DFT results

tetragonal zircon bismuth vanadium tetraoxide in I4₁/amd, #141, (100) face, 3.7 Å film
functional: HISS+SOC
EA: 3.88 eV

Al₇In₆ in R3̄m, #166, (101̄1) face, 4.8 Å film
functional: mBEEF
remark: doubtful: it includes the strain energy of another functional's geometry
γ_surf: 0.62 J m⁻²

Au2AgIn2 in Pmmn
functional: DFT-PBEsol
remark: without LO-TO splitting
highest phonon wavenumber at q = 0 (without LO–TO splitting): 165 cm-1

Cl₂ILi₂Tl in I4̄2m, #121
functional: DFT-r2SCAN
mean atomic volume: 27.0 Å^3/atom

BrEu₂P in R3̄m, #166, (101̄0) face, 6.1 Å film
functional: DFT-r2SCAN
E_vac − E_F: 2.96 eV

Cr2Ir2C in C2/m
functional: DFT-r2SCAN
density of states within about 0.4 eV of the Fermi energy: 0.754 states/eV per atom

Nb₂NiPt in C2/m, #12
functional: PET-OMat-S (machine-learned potential)
G_VRH: 44.32 GPa
Hill-averaged Young's modulus: 124.0 GPa
highest Γ-point phonon frequency of the simulation cell: 255.6 cm-1
ν (Hill average): 0.399
aggregate compressional wave velocity V_P: 4.744 km/s
S-wave velocity of the polycrystalline material: 1.946 km/s

AuPd₆Sb₂ in C2/m, #12
functional: DFT-HSE06
density of states within about 0.4 eV of the Fermi energy: 0.338 states/eV per atom